Relaxed structures from a DFT study of interstitial B near the interface of SiO2 on Si(001) (model 2)

They can include metastable forms and reference structures, such as a clean host or a free molecule. Learned potentials proposed many of the starting structures, and made any amorphous part.

A periodic cell (BH6O84Si167, charge +1), relaxed in r2SCAN:
258
Lattice="12.1738 0 0 0 12.1738 0 0.0833 -0.0539 29.9199" pbc="T T T"
H 12.091 8.142 0.017
Si 9.024 6.956 0.255
Si 6.985 10.739 0.547
Si 4.1 5.265 0.701
O 7.809 7.912 0.746
Si 0.933 0.398 0.836
O 8.606 5.549 0.931
Si 10.045 2.992 1.09
O 3.935 6.83 1.068
Si 11.153 7.743 1.083
H 3.515 1.231 1.17
Si 4.901 1.765 1.233
Si 0.008 4.076 1.204
O 2.053 11.421 1.152
Si 10.901 11.63 1.25
O 3.014 9.11 1.887
Si 7.3 8.864 1.992
Si 6.149 0.064 2.215
Si 8.741 4.578 2.244
Si 1.14 2.334 2.292
Si 4.74 3.764 2.383
Si 12.066 6.057 2.441
Si 3.568 7.664 2.422
Si 9.932 1.138 2.483
Si 11.011 9.647 2.455
Si 2.53 10.567 2.462
Si 6.749 4.275 3.537
Si 5.598 8.014 3.538
Si 7.944 0.661 3.631
Si 9.056 9.197 3.626
Si 4.37 11.503 3.619
Si 2.964 3.003 3.681
Si 1.813 6.672 3.68
Si 10.295 5.456 3.813
Si 0.652 10.22 3.822
Si 11.661 1.812 3.869
Si 6.161 6.131 4.897
Si 3.704 1.17 4.972
Si 7.338 2.483 4.982
Si 2.419 4.846 5.04
Si 9.674 7.352 5.034
Si 4.966 9.732 5.027
Si 8.529 11.003 5.014
Si 11.004 3.66 5.15
Si 0.081 12.11 5.119
Si 1.254 8.427 5.152
Si 5.523 1.835 6.336
Si 4.325 5.483 6.294
Si 1.928 0.567 6.408
Si 9.148 3.036 6.413
Si 7.898 6.703 6.393
Si 11.54 7.887 6.42
Si 3.134 9.098 6.392
Si 6.749 10.364 6.397
Si 10.375 11.546 6.396
Si 0.653 4.276 6.474
Si 6.153 0.022 7.717
Si 9.791 1.202 7.748
Si 4.931 3.667 7.697
Si 8.551 4.877 7.75
Si 3.729 7.279 7.726
Si 7.335 8.534 7.75
Si 1.301 2.409 7.756
Si 12.193 6.095 7.806
Si 10.988 9.732 7.764
Si 2.529 10.926 7.758
Si 7.977 0.59 9.092
Si 11.641 1.785 9.099
Si 3.125 3.048 9.094
Si 6.742 4.251 9.104
Si 10.371 5.465 9.137
Si 1.892 6.722 9.101
Si 5.524 7.917 9.105
Si 9.164 9.121 9.106
Si 0.675 10.337 9.095
Si 4.356 11.576 9.085
Si 3.75 1.211 10.45
Si 7.358 2.397 10.443
Si 11.012 3.608 10.442
Si 2.522 4.891 10.436
Si 6.165 6.103 10.449
Si 4.947 9.765 10.448
Si 9.79 7.321 10.47
Si 1.295 8.545 10.483
Si 8.593 10.952 10.464
Si 0.091 12.142 10.485
Si 0.679 4.265 11.748
Si 1.955 0.564 11.821
Si 5.557 1.801 11.838
Si 9.19 2.964 11.789
Si 4.357 5.494 11.806
Si 7.974 6.728 11.825
Si 11.616 7.944 11.824
Si 3.135 9.195 11.819
Si 6.764 10.372 11.81
Si 10.435 11.507 11.837
Si 1.376 2.454 13.06
Si 8.578 4.827 13.066
Si 0.036 6.08 13.097
Si 3.782 7.365 13.114
Si 9.798 1.139 13.177
Si 5.007 3.667 13.159
Si 7.416 8.599 13.179
Si 6.107 12.134 13.225
Si 11.058 9.73 13.287
Si 2.541 10.95 13.294
Si 11.745 1.78 14.344
Si 1.891 6.767 14.332
Si 10.356 5.431 14.424
Si 3.174 3.063 14.463
Si 6.845 4.265 14.53
Si 5.603 7.985 14.508
Si 7.942 0.519 14.553
Si 9.204 9.145 14.647
Si 0.721 10.332 14.686
Si 4.353 11.524 14.727
Si 2.674 5.032 15.635
Si 11.173 3.598 15.655
Si 6.446 6.217 15.8
Si 9.486 7.113 15.835
Si 0.167 0.136 15.899
Si 3.784 1.327 15.928
Si 7.534 2.429 15.851
Si 1.245 8.363 15.933
Si 4.944 9.611 16.119
Si 8.542 10.956 16.079
O 7.96 6.664 16.428
Si 0.746 4.545 16.862
Si 10.284 0.138 17.044
Si 9.638 2.442 16.988
Si 4.319 6.085 17.011
Si 11.564 7.312 17.082
Si 5.669 2.047 17.189
Si 1.909 0.947 17.311
Si 3.281 8.258 17.262
O 12.198 5.87 17.551
Si 6.816 10.037 17.58
O 5.401 3.412 18.035
H 2.254 12.007 18.23
O 6.022 0.922 18.297
Si 1.581 3.076 18.419
O 11.379 8.108 18.488
Si 4.363 4.468 18.685
B 9.369 2.859 18.925
O 3.02 8.542 18.868
O 2.991 3.651 19.024
Si 6.049 11.696 19.078
O 9.836 10.144 19.152
Si 10.532 11.604 19.224
O 8.106 3.006 19.391
O 8.874 7.803 19.395
Si 7.353 8.451 19.358
Si 10.265 8.634 19.506
O 6.283 7.23 19.563
O 4.549 11.407 19.648
O 0.532 3.158 19.688
O 12.067 11.546 19.792
O 4.98 4.991 20.098
O 10.168 2.931 20.239
O 9.645 0.23 20.334
O 7.025 11.936 20.367
Si 2.922 8.35 20.47
H 7.234 9.294 20.577
Si 5.396 6.44 20.68
O 2.279 0.07 20.788
Si 11.78 2.81 20.915
O 1.434 7.884 20.902
O 10.991 8.711 20.937
Si 8.569 3.045 20.968
O 4.059 7.304 20.995
Si 3.614 11.306 20.963
Si 0.692 12.108 21.095
Si 8.302 0.16 21.243
O 3.161 9.777 21.177
O 12.152 1.359 21.47
O 8.351 4.454 21.643
Si 12.196 7.935 21.689
O 8.205 1.731 21.782
O 11.654 6.417 21.779
O 6.303 6.128 22.006
O 11.675 3.835 22.125
O 4.494 11.735 22.236
O 0.552 11.13 22.344
H 8.415 11.464 22.402
Si 7.154 4.939 22.686
O 6.298 3.588 22.921
Si 11.751 5.27 22.892
O 0.142 8.681 23.128
Si 12.169 10.241 23.564
O 0.969 5.492 23.652
Si 4.532 -0.013 23.789
O 4.866 1.56 23.795
O 10.633 10.708 23.798
O 7.942 5.345 24.031
O 10.558 5.411 23.95
Si 5.942 2.662 24.219
O 3.079 11.876 24.427
O 5.669 11.374 24.608
O 9.447 3.211 24.716
Si 9.309 4.83 24.768
O 8.142 10.576 24.818
O 7.226 1.904 24.86
O 6.226 8.833 24.932
O 0.898 10.492 24.886
O 5.403 6.31 24.975
Si 9.65 11.088 25.036
O 9.55 0.543 25.146
O 3.047 5.163 25.074
Si 1.451 5.3 25.178
O 5.286 3.686 25.262
Si 8.75 1.928 25.431
Si 6.644 10.338 25.36
Si 2.33 10.947 25.508
Si 4.549 5.074 25.593
O 0.773 3.903 25.673
Si 5.957 7.55 25.866
O 3.261 9.676 25.876
O 1.057 6.588 26.085
O 9.286 5.412 26.267
O 10.271 10.24 26.253
O 2.813 2.396 26.398
O 7.33 7.17 26.626
Si 1.302 2.832 26.777
O 0.363 1.492 26.872
O 2.105 11.723 26.901
O 8.751 2.215 27.012
H 3.536 2.483 27.029
O 4.823 7.894 26.962
O 6.558 10.488 26.985
O 4.587 5.176 27.204
Si 8.21 6.011 27.327
Si 3.659 8.955 27.285
Si 0.979 7.371 27.515
O 11.919 8.459 27.47
Si 11.068 9.849 27.594
Si 0.861 0.176 27.715
O 7.208 4.795 27.735
O 2.337 8.209 27.84
O 11.993 11.139 27.926
O 5.351 2.889 28.073
O 1.26 3.601 28.178
Si 5.682 4.483 28.167
O 5.416 0.261 28.275
O 4.313 10.018 28.336
Si 5.736 10.83 28.376
O 9.257 0.137 28.493
Si 8.836 1.702 28.531
O 0.845 6.196 28.639
O 9.021 6.647 28.567
O 9.935 9.76 28.771
Si 5.8 1.649 29.035
O 1.272 0.718 29.183
O 7.399 1.789 29.254
Si 1.299 4.756 29.289
O 9.822 2.638 29.403
O 5.476 5.082 29.64
Si 9.349 11.083 29.593
O 2.845 4.792 29.811

A periodic cell (BH6O84Si167, charge +1), relaxed in r2SCAN:
258
Lattice="12.1738 0 0 0 12.1738 0 0.0833 -0.0539 29.9199" pbc="T T T"
H 12.111 8.186 0.064
Si 9.054 6.95 0.225
Si 7.018 10.744 0.543
Si 4.115 5.246 0.677
O 7.838 7.925 0.692
Si 0.932 0.404 0.818
O 8.603 5.567 0.936
H 3.518 1.228 1.132
Si 10.063 3.002 1.099
O 3.886 6.8 1.067
Si 11.156 7.751 1.096
O 2.04 11.417 1.146
Si 4.905 1.755 1.219
Si 0.025 4.088 1.225
Si 10.905 11.639 1.26
O 2.985 9.095 1.891
Si 7.307 8.848 1.953
Si 6.143 0.051 2.211
Si 8.735 4.583 2.237
Si 1.133 2.327 2.302
Si 4.738 3.751 2.375
Si 3.544 7.647 2.417
Si 9.919 1.142 2.487
Si 12.054 6.063 2.462
Si 10.989 9.651 2.467
Si 2.51 10.559 2.454
Si 6.739 4.264 3.536
Si 5.588 7.999 3.519
Si 7.925 0.656 3.635
Si 9.029 9.186 3.628
Si 4.352 11.493 3.615
Si 2.958 2.997 3.68
Si 1.797 6.667 3.701
Si 10.277 5.453 3.822
Si 0.632 10.216 3.829
Si 11.646 1.805 3.876
Si 6.133 6.119 4.895
Si 3.677 1.156 4.976
Si 7.309 2.471 4.992
Si 2.395 4.832 5.049
Si 9.639 7.344 5.041
Si 4.937 9.712 5.019
Si 8.491 10.99 5.018
Si 0.048 12.098 5.129
Si 10.974 3.649 5.158
Si 1.224 8.421 5.163
Si 5.487 1.822 6.348
Si 4.295 5.472 6.305
Si 1.893 0.557 6.415
Si 9.113 3.028 6.423
Si 7.86 6.695 6.402
Si 11.503 7.879 6.429
Si 3.102 9.087 6.404
Si 6.707 10.354 6.407
Si 10.335 11.534 6.402
Si 0.62 4.265 6.482
Si 6.1 0.006 7.736
Si 4.886 3.652 7.712
Si 3.685 7.261 7.74
Si 9.743 1.187 7.758
Si 1.254 2.394 7.766
Si 8.504 4.867 7.76
Si 12.146 6.082 7.812
Si 7.282 8.52 7.763
Si 10.938 9.719 7.775
Si 2.483 10.911 7.771
Si 7.928 0.576 9.105
Si 11.588 1.774 9.11
Si 3.07 3.032 9.108
Si 6.691 4.242 9.118
Si 10.321 5.456 9.147
Si 1.835 6.708 9.115
Si 5.471 7.907 9.126
Si 9.112 9.11 9.121
Si 0.621 10.324 9.107
Si 4.298 11.56 9.111
Si 2.449 4.869 10.448
Si 3.682 1.197 10.475
Si 7.3 2.384 10.456
Si 10.949 3.596 10.454
Si 6.103 6.087 10.469
Si 9.733 7.306 10.487
Si 1.229 8.526 10.496
Si 4.874 9.742 10.479
Si 8.528 10.935 10.483
Si 12.2 12.129 10.498
Si 1.877 0.547 11.848
Si 9.126 2.952 11.806
Si 0.601 4.25 11.776
Si 4.274 5.483 11.809
Si 7.91 6.725 11.842
Si 11.548 7.936 11.846
Si 3.046 9.18 11.848
Si 6.701 10.351 11.83
Si 5.498 1.781 11.85
Si 10.374 11.488 11.852
Si 1.285 2.436 13.092
Si 4.919 3.652 13.15
Si 8.513 4.82 13.081
Si 12.136 6.068 13.127
Si 3.677 7.335 13.128
Si 9.722 1.121 13.189
Si 7.353 8.585 13.21
Si 6.03 12.111 13.243
Si 10.987 9.714 13.312
Si 2.445 10.933 13.328
Si 11.647 1.746 14.391
Si 1.799 6.747 14.387
Si 3.097 3.038 14.466
Si 6.743 4.278 14.509
Si 10.274 5.43 14.46
Si 5.496 7.974 14.488
Si 7.884 0.464 14.567
Si 9.148 9.129 14.681
Si 0.625 10.324 14.739
Si 4.272 11.497 14.739
Si 11.055 3.581 15.677
Si 2.582 4.978 15.666
Si 7.41 2.422 15.783
Si 6.334 6.224 15.787
Si 3.672 1.29 15.928
Si 9.401 7.098 15.892
Si 12.198 0.111 15.977
Si 1.148 8.351 15.988
Si 4.862 9.576 16.116
Si 8.492 10.93 16.131
O 7.822 6.745 16.363
Si 9.438 2.471 16.948
Si 0.652 4.481 16.916
Si 4.228 6.044 17.025
Si 11.473 7.275 17.145
Si 10.146 0.185 17.182
Si 5.57 1.998 17.159
Si 1.816 0.905 17.329
Si 3.207 8.233 17.288
O 12.202 5.866 17.544
Si 6.749 9.954 17.555
O 5.355 3.358 18.025
O 9.405 5.216 17.986
O 5.997 0.852 18.206
H 2.194 11.952 18.219
Si 1.481 2.994 18.498
B 9.249 4.098 18.5
O 11.284 8.02 18.566
Si 4.299 4.401 18.684
O 3.002 8.53 18.892
O 2.926 3.584 18.998
Si 6.031 11.632 19.011
O 9.925 10.175 19.173
Si 7.238 8.418 19.405
Si 10.512 11.667 19.38
O 8.789 7.9 19.513
O 6.238 7.132 19.56
Si 10.221 8.65 19.585
O 4.552 11.371 19.626
O 0.497 2.951 19.784
O 12.075 11.693 19.853
O 4.908 4.914 20.091
O 7.079 11.811 20.237
O 7.939 2.12 20.371
Si 8.936 3.393 20.372
Si 2.926 8.327 20.503
O 9.656 0.158 20.582
H 6.966 9.273 20.585
Si 5.351 6.35 20.691
O 2.341 0.01 20.796
O 1.418 7.945 20.932
Si 8.143 0.612 20.951
O 10.353 2.913 20.978
O 4.014 7.221 20.994
O 10.961 8.688 21.008
Si 3.674 11.264 20.978
Si 11.943 2.767 21.211
O 3.275 9.725 21.217
Si 0.767 12.097 21.179
O 8.306 4.582 21.263
Si 12.185 7.918 21.734
O 0.203 1.318 21.767
O 11.716 6.375 21.79
O 6.232 6.006 22.014
O 4.567 11.727 22.232
O 0.176 3.867 22.301
O 0.648 10.972 22.305
H 7.973 0.561 22.405
Si 7.265 4.838 22.484
O 6.532 3.428 22.823
Si 11.98 5.293 22.948
O 0.113 8.623 23.197
Si 12.212 10.201 23.574
Si 4.585 -0.005 23.783
O 4.925 1.566 23.793
O 8.1 5.272 23.806
O 1.082 5.817 23.765
O 10.702 10.748 23.794
O 10.72 5.279 23.939
Si 6.064 2.631 24.159
O 3.126 11.878 24.416
O 5.702 11.387 24.633
O 9.503 3.169 24.733
Si 9.39 4.787 24.673
O 8.196 10.618 24.769
O 7.289 1.837 24.878
O 0.946 10.481 24.892
O 3.183 5.191 25.043
O 5.537 6.348 24.974
O 6.301 8.864 24.951
Si 9.712 11.087 25.03
O 9.636 0.529 25.238
O 5.439 3.729 25.153
Si 1.603 5.403 25.22
Si 6.717 10.373 25.349
Si 8.805 1.905 25.459
Si 4.689 5.091 25.539
Si 2.372 10.96 25.504
O 0.907 3.982 25.627
Si 6.032 7.587 25.886
O 3.296 9.692 25.903
O 9.283 5.434 26.155
O 1.262 6.62 26.233
O 10.299 10.176 26.23
O 2.881 2.462 26.515
O 7.389 7.215 26.682
O 0.424 1.555 26.835
Si 1.349 2.909 26.767
O 2.136 11.756 26.889
O 8.765 2.232 27.038
O 4.872 7.916 26.966
O 6.666 10.521 26.983
H 3.592 2.619 27.145
O 4.695 5.171 27.156
Si 8.283 6.017 27.288
Si 3.728 8.992 27.308
O 12.015 8.506 27.521
Si 1.086 7.434 27.621
Si 11.117 9.873 27.579
Si 0.888 0.229 27.677
O 7.293 4.811 27.756
O 11.99 11.21 27.868
O 2.427 8.289 27.961
O 5.426 2.914 28.082
O 1.163 3.69 28.155
Si 5.761 4.508 28.16
O 5.516 0.293 28.264
O 4.406 10.065 28.332
Si 5.828 10.864 28.355
O 9.268 0.148 28.508
Si 8.869 1.719 28.549
O 9.126 6.61 28.541
O 0.913 6.279 28.765
O 9.99 9.78 28.768
Si 5.862 1.675 29.042
O 1.27 0.742 29.172
O 7.453 1.828 29.316
Si 1.315 4.784 29.31
O 9.88 2.639 29.412
O 5.503 5.111 29.63
Si 9.382 11.087 29.589
O 2.882 4.723 29.777

A periodic cell (BH6O84Si167, charge +1), relaxed in r2SCAN:
258
Lattice="12.1738 0 0 0 12.1738 0 0.0833 -0.0539 29.9199" pbc="T T T"
H 12.128 8.172 0.063
Si 9.07 6.944 0.213
Si 7.02 10.738 0.539
Si 4.109 5.243 0.675
O 7.853 7.926 0.669
Si 0.938 0.392 0.808
O 8.606 5.569 0.932
H 3.526 1.222 1.124
Si 10.061 2.997 1.085
O 3.87 6.793 1.072
Si 11.166 7.746 1.095
O 2.046 11.41 1.15
Si 4.912 1.752 1.221
Si 0.024 4.087 1.22
Si 10.909 11.63 1.251
Si 7.314 8.836 1.941
O 2.982 9.089 1.901
Si 6.145 0.045 2.213
Si 8.734 4.579 2.229
Si 1.134 2.321 2.292
Si 4.736 3.749 2.375
Si 3.541 7.641 2.427
Si 9.922 1.137 2.475
Si 12.054 6.056 2.467
Si 10.994 9.646 2.467
Si 2.511 10.556 2.463
Si 6.739 4.264 3.534
Si 5.59 7.997 3.515
Si 7.931 0.652 3.63
Si 9.031 9.181 3.621
Si 4.352 11.49 3.62
Si 2.955 2.994 3.681
Si 1.793 6.662 3.712
Si 10.272 5.445 3.822
Si 0.632 10.213 3.835
Si 11.647 1.798 3.87
Si 6.13 6.118 4.896
Si 3.676 1.156 4.981
Si 7.313 2.467 4.986
Si 9.636 7.34 5.042
Si 4.94 9.712 5.025
Si 8.49 10.987 5.016
Si 2.389 4.824 5.059
Si 0.043 12.096 5.133
Si 10.972 3.64 5.156
Si 1.22 8.418 5.173
Si 5.495 1.819 6.347
Si 4.293 5.471 6.309
Si 1.889 0.555 6.42
Si 9.114 3.021 6.427
Si 7.856 6.693 6.404
Si 11.496 7.877 6.434
Si 3.103 9.085 6.407
Si 6.708 10.36 6.413
Si 10.326 11.533 6.407
Si 0.611 4.254 6.492
Si 4.895 3.649 7.707
Si 6.108 0.015 7.754
Si 9.732 1.183 7.774
Si 1.238 2.382 7.783
Si 8.505 4.863 7.763
Si 12.138 6.077 7.818
Si 3.683 7.262 7.75
Si 7.277 8.522 7.766
Si 10.926 9.719 7.78
Si 2.48 10.913 7.773
Si 7.927 0.592 9.15
Si 11.568 1.761 9.142
Si 3.079 3.023 9.091
Si 6.698 4.237 9.125
Si 1.829 6.707 9.116
Si 5.472 7.905 9.139
Si 9.098 9.109 9.129
Si 0.609 10.332 9.104
Si 4.296 11.562 9.114
Si 10.316 5.453 9.16
Si 2.463 4.856 10.426
Si 3.675 1.197 10.474
Si 7.303 2.412 10.512
Si 10.936 3.596 10.48
Si 6.122 6.083 10.477
Si 9.718 7.308 10.496
Si 1.208 8.538 10.487
Si 4.869 9.749 10.489
Si 8.517 10.926 10.506
Si 12.177 12.107 10.534
Si 0.634 4.223 11.752
Si 4.287 5.465 11.789
Si 11.538 7.937 11.845
Si 3.021 9.192 11.836
Si 1.867 0.566 11.853
Si 5.473 1.784 11.872
Si 9.127 3.005 11.888
Si 7.918 6.72 11.879
Si 6.681 10.362 11.86
Si 10.342 11.455 11.908
Si 1.256 2.428 13.13
Si 12.168 6.053 13.056
Si 3.677 7.33 13.07
Si 9.694 1.114 13.215
Si 4.883 3.65 13.172
Si 8.511 4.879 13.225
Si 7.311 8.576 13.231
Si 2.435 10.956 13.322
Si 6.022 12.127 13.277
Si 10.947 9.655 13.391
Si 1.825 6.728 14.319
Si 11.614 1.712 14.417
Si 3.061 3.041 14.517
Si 10.437 5.412 14.491
Si 5.442 7.955 14.479
Si 7.857 0.519 14.614
Si 6.692 4.244 14.563
Si 0.614 10.377 14.747
Si 9.051 9.114 14.775
Si 4.251 11.504 14.76
Si 2.433 4.981 15.699
Si 10.95 3.471 15.751
Si 6.042 6.135 15.792
Si 7.361 2.426 15.894
Si 1.478 8.458 15.87
Si 12.152 0.131 16.049
Si 3.64 1.285 15.974
Si 4.926 9.591 16.119
Si 8.929 7.146 16.18
Si 8.474 10.996 16.183
B 10.585 6.276 16.305
O 7.439 6.65 16.594
Si 0.506 4.446 16.932
Si 11.814 7.617 16.902
Si 4.06 6.014 17.064
Si 5.519 1.975 17.229
Si 9.32 2.575 17.209
Si 10.098 0.256 17.269
O 11.713 5.872 17.33
Si 3.34 8.282 17.325
Si 1.768 0.971 17.365
Si 6.767 9.989 17.568
O 5.238 3.333 18.08
O 5.96 0.855 18.309
O 11.438 8.378 18.269
H 2.135 12.059 18.307
Si 1.402 3.057 18.572
O 9.168 3.367 18.662
Si 4.227 4.411 18.733
O 3.016 8.585 18.905
O 2.83 3.658 19.096
O 8.94 7.785 19.098
Si 5.995 11.604 19.058
Si 7.387 8.366 19.286
O 9.837 10.168 19.257
Si 10.302 8.644 19.387
Si 10.457 11.656 19.439
O 6.326 7.139 19.506
O 4.506 11.317 19.637
O 0.422 2.931 19.844
O 12.035 11.661 19.856
O 4.902 4.962 20.088
Si 8.89 3.207 20.262
O 7.038 11.691 20.298
O 7.861 1.984 20.479
Si 2.959 8.335 20.513
H 7.382 9.141 20.545
O 9.623 0.098 20.681
Si 5.428 6.384 20.652
O 2.308 0.015 20.807
O 11.013 8.473 20.803
O 1.474 7.838 20.91
Si 8.088 0.487 21.049
O 10.278 2.874 21.015
O 8.229 4.505 20.974
O 4.123 7.297 20.969
Si 3.635 11.262 20.998
Si 0.732 12.066 21.179
Si 11.859 2.714 21.264
O 3.208 9.731 21.265
Si 12.211 7.808 21.663
O 0.13 1.256 21.789
O 11.763 6.264 21.77
O 6.33 6.009 21.945
O 4.552 11.739 22.225
Si 7.342 4.784 22.321
O 0.634 10.907 22.267
O 0.119 3.771 22.383
H 7.905 0.394 22.497
O 6.575 3.415 22.752
Si 12.025 5.238 22.981
O 12.226 8.566 23.101
Si 12.201 10.134 23.534
O 8.257 5.209 23.589
O 1.168 5.766 23.728
Si 4.587 0.006 23.779
O 4.958 1.572 23.774
O 10.702 10.698 23.776
O 10.817 5.311 24.03
Si 6.117 2.633 24.104
O 3.123 11.884 24.403
Si 9.434 4.777 24.626
O 5.699 11.386 24.623
O 9.567 3.162 24.724
O 7.347 1.837 24.811
O 0.97 10.396 24.829
O 8.199 10.639 24.762
O 3.251 5.195 25.022
O 5.617 6.344 24.964
O 6.323 8.87 24.955
Si 9.725 11.074 25.016
O 5.512 3.734 25.107
O 9.683 0.52 25.208
Si 1.669 5.386 25.204
Si 6.723 10.384 25.348
Si 8.85 1.897 25.43
Si 4.758 5.088 25.514
Si 2.372 10.928 25.466
O 0.984 3.964 25.619
Si 6.054 7.594 25.891
O 3.318 9.679 25.868
O 9.204 5.44 26.085
O 1.293 6.61 26.2
O 10.302 10.159 26.216
O 2.915 2.419 26.566
O 7.389 7.24 26.73
O 0.447 1.542 26.82
Si 1.384 2.89 26.775
O 4.864 7.899 26.942
O 2.112 11.711 26.851
O 8.777 2.209 27.012
O 6.671 10.536 26.979
O 4.736 5.158 27.13
H 3.631 2.64 27.172
Si 8.283 6.015 27.285
Si 3.731 8.986 27.284
O 12.016 8.489 27.494
Si 1.094 7.422 27.591
Si 11.117 9.856 27.569
Si 0.891 0.208 27.662
O 7.311 4.805 27.775
O 2.425 8.291 27.933
O 11.982 11.199 27.854
O 5.431 2.913 28.086
O 1.156 3.675 28.154
Si 5.776 4.504 28.165
O 5.502 0.29 28.265
O 4.409 10.056 28.308
Si 5.827 10.863 28.353
O 9.277 0.135 28.493
Si 8.877 1.706 28.529
O 9.161 6.585 28.526
O 0.919 6.267 28.733
O 9.991 9.765 28.757
Si 5.865 1.668 29.043
O 1.285 0.711 29.156
O 7.46 1.813 29.293
Si 1.314 4.778 29.301
O 9.882 2.631 29.395
O 5.497 5.118 29.625
Si 9.386 11.076 29.579
O 2.883 4.719 29.761
